First-principles data

Crystal, Case, Functional, Remark, ¹¹⁵In quadrupolar coupling constant C_Q [MHz], Quadrupolar asymmetry parameter ηQ
non-crystalline InGaZnO4, "In atom (bonded to 6 O; 2.83 Å from the defect) at interstitial H (charge +1; as a hydroxyl; nearest metals Ga at 2.3 Å, Zn at 2.6 Å, In at 2.8 Å, In at 2.9 Å and In at 3.0 Å)", r2SCAN, "such values missed their lab check, which had only other elements; a learned potential made the glass; includes a lasting rearrangement of the glass", 177, 0.31